| formula | space group | case | method | remark | result | expt. |
|---|---|---|---|---|---|---|
| Ca2HfCrO6 | Pm | - | DFT-r2SCAN | - | total magnetic moment per atom 0.20 Bohr magnetons per atom | - |
| ZrHf2N2 | R-3m | biaxially strained by -2.4% in the (10-10) plane | PET-OMAD-S (machine-learned potential) | - | energy relative to the unstrained structure 19.97 meV per atom; ⟨σ∥⟩ (tension positive) -10.08 GPa | - |
| SnGeSe4 | P-3m1 | - | PBE+D3(BJ) | - | DOS at EF 0.165 states/eV per atom | - |
| Cu4NbTi | F-43m | - | vdW-DF-cx | doubtful: it includes the strain energy of another functional's geometry | formation enthalpy 0.09 eV/atom | - |
| Ni6ZrHfB | P4mm | in the HfZrIr6B lattice | vdW-DF-cx | - | density of electronic states g(E) within roughly 0.2 eV on either side of the Fermi level 0.997 states/eV per atom | - |
| Pb2SrTeO6 | Fm-3m | - | DFT-PBEsol | - | formation enthalpy -1.53 eV/atom | - |
| Hf2Nb3CN4 | Immm | - | DFT-PBEsol | - | density of electronic states g(E) within roughly 0.2 eV on either side of the Fermi level 0.396 states/eV per atom | - |
| InScO3 | R3c | - | DFT-PBEsol | without LO-TO splitting | highest optical phonon frequency at Γ 624 cm⁻¹ | - |
| β-Si3N4 | - | biaxially strained by +2% in the (10-10) plane | PBE+D3(BJ) | - | theoretical minimum direct band gap 4.229 eV | unstrained Si3N4 (c (cubic), Fd-3m): band gap = 4.8 eV |
| NiPdBaAs2 | I-4m2 | biaxially strained by -1% in the (110) plane | DFT-PBEsol | - | lattice constant a 4.272 Å; unit-cell parameter c 11.12 Å; mass density 7.400 g/cm³; mean nearest-neighbor separation 2.630 Å; shortest bond length from As to its first coordination sphere 2.440 Å; longest As–X distance (X = first-shell neighbor) 2.440 Å | - |
| Zr2Sn2CGe3 | R3m | - | DFT-r2SCAN | - | theoretical E_gap 0.00 eV | - |
| chalcopyrite ZnSiAs2 | I-42d | - | DFT-PBEsol | without LO-TO splitting | highest optical phonon frequency at Γ 390 cm⁻¹ | - |
| InSc7N8 | R-3m | - | PET-OMat-S (machine-learned potential) | - | bulk modulus B0 192 GPa | - |
| Pb2NaCsF6 | R3 | - | SevenNet-0 (machine-learned potential) | - | bulk modulus B0 31 GPa | - |
| Sb2Se2Te | - | atomically thin sheet, ε_biax = +3% in plane | DFT-r2SCAN | - | electron affinity 5.05 eV | - |
| ZrHfO4 | Pmmn | - | PBE0@PBE | - | theoretical minimum direct band gap 7.000 eV | - |